Al2SSeTe in Cc, No. 9; r2SCAN+D3(BJ) (remark: doubtful: it includes the strain energy of another functional's geometry); mixing energy relative to Al2Se2Te and Al2S2Te in the I41md structure 0.943 meV atom⁻¹